Simulation summary

LDA predicts that ordered Nb₀.₅Ta₀.₅N (Pmm2) (remark: doubtful: it includes the strain energy of another functional's geometry) has an energy difference ΔE with respect to the P6̄m2 arrangement having 25% dissimilar-atom pairs of -0.708 meV/atom.